{"compound": "Hf8C3N4", "space_group": "#12", "system": "point defect Sn_Hf (next to 1 C and 4 N), 1 in 16", "method": "PET-MAD-S 1.6 (machine-learned potential)", "energy of substitution [eV]": 4.63}